DFT results

r2SCAN meta-GGA predicts that Ca2Pt2Pd2P3 (space group I-4m2) has a calculated E<sub>g</sub> of 0.00 eV. BEEF-vdW predicts that TiBiSe<sub>2</sub> (space group P-6m2) has a calculated E<sub>g</sub> of 0.00 eV. DFT-LDA gives Pb<sub>6</sub>Sn<sub>2</sub>Te<sub>3</sub>SSe<sub>4</sub> (space group Cm) a calculated E<sub>g</sub> of 0.42 eV. DFT-LDA gives Ni<sub>6</sub>CoPt (space group P-6m2) a calculated E<sub>g</sub> of 0.00 eV. HISS predicts that LaCu<sub>2</sub>P<sub>2</sub> (space group P-3m1) has a calculated E<sub>g</sub> of 0.00 eV. HSE12s predicts that InAl2As3 (space group Cmc21) has a calculated E<sub>g</sub> of 2.08 eV. HSE06 hybrid DFT predicts that Cs<sub>2</sub>TeI<sub>4</sub> (space group I4/mmm) has a calculated E<sub>g</sub> of 2.46 eV. r²SCAN+D3(BJ) gives Bi<sub>3</sub>SbSeTe<sub>5</sub> (space group Pm) a calculated E<sub>g</sub> of 0.46 eV.